Task: estimate the DFT-r2SCAN result for Li15Al2N2 (P3m1).
Answer: B0 24 GPa

Task: estimate the phonons at Γ and the response to a field (r2SCAN+U) result for Tl2Ni2O7 (Imma).
Answer: polar phonon effective energy ħω_eff 17 meV